* Si2ON2 in Cmc21: DFT-HSE06 computed band gap 6.61 eV
* K$_4$Ta$_3$O$_{10}$ in I4/mmm: DFT-r2SCAN computed band gap 0.00 eV